amorphous Ga-Zn-O with Ga:Zn = 5:1, Ga atom (bonded to 4 O; 3.06 Å from the defect) at interstitial H (charge +1; as a hydroxyl; nearest metals Ga at 2.4 Å, Ga at 2.5 Å, Ga at 2.9 Å, Ga at 3.1 Å and Zn at 3.3 Å) by HSE06 on r²SCAN geometries (remark: such values missed their lab check; a learned potential made the glass) => ⁷¹Ga C_Q 9.5 MHz
gaseous Mo(CO)2, name: dicarbonylmolybdenum by binary-encounter-Bethe (BEB) theory on G0W0 levels//ωB97X-D3(BJ) (remark: not checked against measurements; a ground state's spin is unsure) => electron-impact total ionization cross section (TICS) at 50 eV 13.0 Å², electron-impact total ionization cross section (TICS) at 70 eV 13.7 Å², electron-impact total ionization cross section (TICS) at 100 eV 13.4 Å², electron-impact total ionization cross section (TICS) at 200 eV 10.8 Å², electron-impact total ionization cross section (TICS) at 500 eV 6.50 Å², electron-impact total ionization cross section (TICS) at 1000 eV 3.98 Å²